First-principles data

1. HfTiSe₄ in Cm: BEEF-vdW (remark: doubtful: it includes the strain energy of another functional's geometry) E − E(C2/m ordering) -0.552 meV atom⁻¹
2. PtNb₂S₆ in P1: optB88-vdW (remark: doubtful: it includes the strain energy of another functional's geometry) E − E(C2/m ordering) 0.113 meV atom⁻¹
3. Sc₂IrNi₂Pt in P-1: HSE06 hybrid DFT (remark: doubtful: it includes the strain energy of another functional's geometry) E − E(C2/m ordering) 0.692 meV atom⁻¹
4. Y₂SnTe₄ in P1, ordered, space group Cm: WC (remark: doubtful: it includes the strain energy of another functional's geometry) E − E(C2/m ordering) 0.802 meV atom⁻¹
5. Pb2Cd2SnSe5 in P1: r2SCAN meta-GGA (remark: doubtful: it includes the strain energy of another functional's geometry) E − E(C2/m ordering) -2.737 meV atom⁻¹
6. Pb3HgTe4 in P1, P1 order with 46% unlike pairs: DFT (PBEsol) E − E(C2/m ordering) -2.401 meV atom⁻¹
7. SrCa₂In₂As₄ in P1, ordered, space group P1: B3PW91 (remark: doubtful: it includes the strain energy of another functional's geometry) E − E(C2/m ordering) 8.359 meV atom⁻¹
8. KAgHgS₂ in P1: DFT (PBEsol) E − E(C2/m ordering) 5.659 meV atom⁻¹
9. MgY₂Zn₂Cd₂ in P-1, 43% unlike-species pairs, P-1 ordering: WC (remark: doubtful: it includes the strain energy of another functional's geometry) E − E(C2/m ordering) 18.33 meV atom⁻¹
10. CdClI in Cm, 50% unlike-species pairs, Cm ordering: RPA@r²SCAN E − E(C2/m ordering) 33.19 meV atom⁻¹
11. Ir₄CuAuZn₆ in P2/m: PET-MAD-S 1.6 (machine-learned potential) E − E(C2/m ordering) -7.838 meV atom⁻¹
12. Sc₂GeSe₄ in P-1: HSE06 hybrid DFT E − E(C2/m ordering) 14.68 meV atom⁻¹
13. WSeTe in P1: DFT-LDA (remark: doubtful: it includes the strain energy of another functional's geometry) E − E(C2/m ordering) 43.01 meV atom⁻¹
14. HfTa₂AlC₄ in P1, 58% unlike-species pairs, P1 ordering: rMS-RPBEl (remark: doubtful: it includes the strain energy of another functional's geometry) E − E(C2/m ordering) 4.597 meV atom⁻¹
15. SrCaSe₄ in Cmmm: r2SCAN meta-GGA (remark: doubtful: it includes the strain energy of another functional's geometry) E − E(C2/m ordering) -3.524 meV atom⁻¹
16. ZrICl in P1, Cm order: r²SCAN+D3(BJ)+SOC (remark: doubtful: it includes the strain energy of another functional's geometry) E − E(C2/m ordering) 37.22 meV atom⁻¹